Calculated properties

| compound | symmetry | system | method | remark | result | expt. |
|---|---|---|---|---|---|---|
| NiNbO<sub>4</sub>(001) slab | No. 12 | 6.1 Å thick | SevenNet-0 (machine-learned potential) | - | surface energy σ 0.64 J/m² | - |
| CsRhSe<sub>2</sub> | No. 164 | neutral Rh self-interstitial (Rh<sub>i</sub>), pure-element reservoirs, 36-atom supercell | DFT (PBEsol) | doubtful | ΔE<sub>f</sub> 2.45 eV | - |
| AgInSn | No. 10 | neutral In on the Sn site (In<sub>Sn</sub>), pure-element reservoirs, 24-atom supercell | r²SCAN+rVV10 | - | ΔE<sub>f</sub> -0.23 eV | - |
| Cu<sub>2</sub>HgSiSe<sub>2</sub>Te<sub>2</sub> | No. 5 | substitutional Cl impurity at the Se site (Cl<sub>Se</sub>), on 1 of 8 sublattice sites | DFT-LDA | doubtful: it includes the strain energy of another functional's geometry | ΔE<sub>sub</sub> 0.45 eV | - |
| D024 ZrPt3 | P63/mmc | - | DFT-LDA | doubtful: it includes the strain energy of another functional's geometry | E<sub>f</sub> -1.08 eV/atom | formation enthalpy -552 kJ/mol, or -1.43 eV/atom (298 K) |
| SrCaHgAs<sub>2</sub>(100) slab | No. 36 | 8.7 Å thick | HSE06 hybrid DFT | - | IP 4.22 eV | - |
| ordered Sr<sub>2</sub>Si<sub>0.5</sub>Ge<sub>0.5</sub>F<sub>8</sub> | No. 12 | - | DD-r²SCANH | - | computed energy band gap 11.62 eV | - |
| wurtzite-stannite MgCu<sub>2</sub>SiSe<sub>4</sub> | - | substitutional Hg impurity at the Cu site (Hg<sub>Cu</sub>), on 1 of 8 sublattice sites | HSE06 hybrid DFT | doubtful | computed largest gap near E<sub>F</sub> 1.239 eV | - |
| ordered ZnS<sub>0.25</sub>Se<sub>0.5</sub>Te<sub>0.25</sub>(11-20) slab | No. 160 | 6.0 Å thick | MACE-MPA-0 (machine-learned potential) | - | surface energy σ 0.27 J/m² | - |
| strontium pyroniobate(110) slab | No. 12 | 11.2 Å thick | HSE06 hybrid DFT | - | IP 7.16 eV | - |
| Zr<sub>3</sub>IrN | No. 63 | substitutional Sn impurity at the Zr site (Sn<sub>Zr</sub>) (15-fold site), on 1 of 18 sublattice sites | PET-OMat-S (machine-learned potential) | - | ΔE<sub>sub</sub> 1.79 eV | - |
| Cs<sub>2</sub>TiBr<sub>5</sub>I(100) slab | No. 107 | 3.8 Å thick | HSE06 hybrid DFT | - | electron affinity 4.04 eV | - |
| Hf<sub>2</sub>Ge | No. 140 | substitutional Pd impurity at the Ge site (Pd<sub>Ge</sub>), 25% Pd substitution | HSE06 hybrid DFT | - | DOS within ~0.4 eV of E<sub>F</sub> 0.513 states/eV per atom | - |
| ZrSnSe<sub>4</sub> | No. 36 | - | PET-MAD-S 1.6+D3(BJ) (machine-learned potential) | - | K<sub>0</sub> 24 GPa | - |
| HfZr<sub>2</sub>Rh<sub>3</sub>(001) slab | No. 71 | 14.9 Å thick | DFT (PBEsol) | - | DOS within ~0.2 eV of E<sub>F</sub> 0.558 states/eV per atom | - |
| Mg<sub>3</sub>CdZn<sub>2</sub>S<sub>6</sub> | No. 8 | neutral Zn on the Mg site (Zn<sub>Mg</sub>) (site 3 of 3), supercell of 36 atoms | DFT-LDA | - | computed largest gap near E<sub>F</sub> 1.832 eV; computed highest occupied to lowest unoccupied eigenvalue gap 1.832 eV | - |